DFT results

| formula | case | theory | remark | result |
|---|---|---|---|---|
| O at a Σ = 5 (001) twist boundary in bcc Mo | one impurity atom per 0.99 nm² | RPBE | only its sign in r2SCAN was checked against measurements | free-surface minus interface segregation energy per solute atom (Rice-Wang, negative = embrittling), with the solute at its as-cleaved surface site -1.16 eV |
| phosphosilicate glass with one P to eight Si (modelled as Si32P4O74) | reaction P-O + HCl → P-Cl + H-O of one molecule with one P-O bond, at one 1.58 Å bond picked for a low transition state, with the attacked P bonded to 4 O, and the leaving O to 1 P and 1 Si at an angle of 137° to the bond | PBE0-D3(BJ) on r2SCAN+rVV10 geometries | the same calculation in r2SCAN+rVV10 missed its lab check on reaction energies; the glass is a bond-switching model | reaction energy ΔE referenced to the isolated molecule and the bare glass, negative if favorable -0.03 eV |
| amorphous In2O3 | O atom (bonded to 3 In; 2.96 Å from the defect) at interstitial H (charge +1; as a hydroxyl; nearest metals In at 2.9 Å, In at 2.9 Å, In at 2.9 Å, In at 3.1 Å and In at 3.1 Å) | r²SCAN | such values missed their lab check; a learned potential made the glass | oxygen-17 quadrupolar coupling C_Q 5.86 MHz; electric field gradient asymmetry parameter 0.54 |
| pristine Ru(0001) | reaction Ru(chd)(CO)3 → C9H7O3Ru* + H* (by C-H scission; Ru(chd)(CO)3 = tricarbonyl(1,3-cyclohexadiene)ruthenium) at a full inhibitor layer of acetylacetone (enol) (bound by Hacac → C5H7O2* + ½ H2; 2.5 per nm²), at a gas pressure of 10 Pa, in a 1.57 nm² simulation cell | transition-state theory on rev-vdW-DF2//r2SCAN+rVV10 | not checked against measurements; assumes that the H is carried off; the inhibitors move aside, over an unknown barrier; with estimated vibrations | log10 of net reaction events per site per second at 150 °C, disregarding competing reactions -12.7; log10 of net reaction events per site per second at 250 °C, disregarding competing reactions -11.0; log10 of net reaction events per site per second at 350 °C, disregarding competing reactions -9.9 |
| gaseous GeBr4⁺ | doublet, cation of: germanium tetrabromide | ωB97X-D3(BJ) | - | shortest distance from the central germanium atom to a ligand bromine atom 2.209 Å; longest Ge–Br distance from the central atom to a ligand 2.333 Å; smallest ∠(Br–Ge–Br) 77 degrees; θ_max(Br–Ge–Br) 119 degrees |
| (101) surface of α-cristobalite SiO2 with a single-silanol density of 4.9 nm⁻² | etch step (*O)SiF3 + COF2(g) → *OCOF + SiF4(g) (COF2 breaking the last Si-O back bond; once the site has reacted with 2 HF), cell area 1.63 nm² | HSE06-D3(BJ)//r2SCAN+rVV10 | not checked against measurements | initial-state adsorption energy E_ad (negative for binding) -0.32 eV; ΔE (separated reactants → separated products) -0.22 eV; energy of reaction for the most favourable site examined, with reactants and products at infinite separation -0.32 eV; energy of the adsorbed products relative to the separated reactants -0.42 eV; desorption energy of the gas-phase product 0.20 eV |
| substrate-free Hf0.5Zr0.5O2 film with a thickness of 8 cation layers, cut parallel to the (110) plane of the polar Pca21 crystal | bare slab strained biaxially to -3%, with c as the polar axis and Hf planes alternating with Zr planes | one-shot HSE06 on r2SCAN+rVV10 orbitals and geometries | this method missed its lab check; it may have no barrier to the lower form; only metastable; the k-mesh can miss a band edge | mean bulk-based ionization potential (IP) of the top and bottom surfaces 6.89 eV |
| a-Si3N4 with 4.3 NH2/nm² and 4.3 NH/nm² | reaction N-H* + MoO2Cl2 → N-MoO2Cl* + HCl at a full inhibitor layer of butyltrihydroxysilane (bound by Si(nBu)(OH)3 + NH2* → SiC4H11O3* + NH3; 3.4 per nm²), surface cell area 1.16 nm² | r2SCAN+rVV10 | not checked against measurements; an unconfirmed saddle; its edge-sharing tetrahedra may be unusually reactive; one patch of a glass that a learned potential made; the slab has a lower form | E_TS − E(separated reactants) 1.64 eV; activation barrier relative to the adsorbed state 2.24 eV |
| amorphous multicomponent oxide with In, Ga and Zn cations in a mole ratio of 1:3:6 | O vacancy (charge +1; the missing O was bonded to 4 Zn; nearest metals Zn at 1.9 Å, Zn at 2.0 Å, Zn at 2.8 Å, Zn at 2.9 Å and Zn at 3.2 Å) | HSE06 on r2SCAN geometries | not checked against measurements; a learned potential made the glass; this form is never the stable one in HSE06 | overall ESR hyperfine broadening from In, Ga and H nuclei (standard deviation σ) 3.1 mT; residual In, Ga and H hyperfine-induced ESR width without the dominant nucleus (SD of the full spectrum about its centre) 2.5 mT; unpaired-spin participation ratio relative to the cell size (about 150 atoms) 0.043 |
| a Ga dangling bond (backed by two As and one O) near the interface of Al2O3 on Ga-terminated GaAs(001) | 0.5 Å into the GaAs from interface 2, the lower cation-terminated (001) face of GaAs against Al2O3, total charge 0, reaction: Ga• + H2O → Ga-OH + H | HSE06 + transition-state theory with a kT/h prefactor | one path at one site in one model; the released atom ends up bonded, not free; the products have a lower arrangement; not checked against measurements | log10(k_rev/s⁻¹) with zero-point energy correction at 125 °C 6.8; log10(k_rev/s⁻¹) with zero-point energy correction at 400 °C 9.5 |
| bare W(110) versus β-Si3N4(0001) with 6.0 OH and 6.0 NH per nm² | initial uptake of tetrakis(dimethylamido)hafnium after the inhibitor 3-hexyne (100 Pa; a full layer wherever it stays), precursor pressure of 10 Pa | transition-state theory on optB88-vdW//r2SCAN+rVV10 (no better than guessing on published processes) | r2SCAN+rVV10 missed its lab check on sticking probabilities; first steps on ideal surfaces, not a film's selectivity; the slab has a lower form; this approach missed its lab check on selectivity; uptake on W(110) is rough | decades of uptake selectivity, W(110) over hydroxylated Si3N4, at 150 °C -20.1; decades of uptake selectivity, W(110) over hydroxylated Si3N4, at 250 °C -18.3; decades of uptake selectivity, W(110) over hydroxylated Si3N4, at 350 °C -17.1 |
| H:Si(110) surface | reaction Ga(CH3)3(g) + H* → Ga(CH3)2* + CH4(g) (exchange with a surface group; the two bonds swap partners) at a surface Si atom, cell area 1.25 nm² | transition-state theory on r2SCAN+rVV10 | not checked against measurements | log10 of the barrier-crossing rate in s⁻¹ per vacant site from the gas phase at 400 °C and 1 Torr -6.5; log10 of the barrier-crossing rate in s⁻¹ per vacant site from the gas phase at 600 °C and 1 Torr -4.9; log10 of the barrier-crossing rate in s⁻¹ per vacant site from the gas phase at 800 °C and 1 Torr -3.8; log10 of the barrier-crossing rate in s⁻¹ per vacant site from the gas phase at 1000 °C and 1 Torr -3.1; log10(k/s⁻¹) from the adsorbed state at 400 °C 2.7; log10(k/s⁻¹) from the adsorbed state at 600 °C 4.8 |